According to RPBE//r2SCAN+rVV10, the etch step (*O)3Sn(OH) + HF(g) → (*O)3SnF + H2O(g) (HF replacing OH; Sn in place of the reacting Si atom) on α-cristobalite SiO2 cut along the (101) plane and hydroxylated to 4.9 Q³ Si–OH groups per nm² (1.63 nm² cell) (remark: r2SCAN+rVV10 missed its lab check on barriers; a higher saddle may lie on the way; the saddle covers only a later part of the step) has a barrier height above the first point on the reaction path of 0.15 eV, a transition-state energy relative to the separated reactants of -0.39 eV and an effective barrier (largest energy rise from an earlier to a later state along the pathway, including desorption) of 0.36 eV. At the r2SCAN+rVV10 level, the reaction Ge2H6(g) → GeH3* + GeH3* (dissociative adsorption) at two bonded surface atoms (bare Si and bare Si) on otherwise H-covered Si(110) (1.25 nm² cell) (remark: this method missed its lab check on barriers) shows an activation barrier relative to the adsorbed state of 0.43 eV, a transition-state energy relative to the separated reactants of -0.10 eV and an energetic span δE, max(E_j − E_i) with state j after state i of 0.43 eV.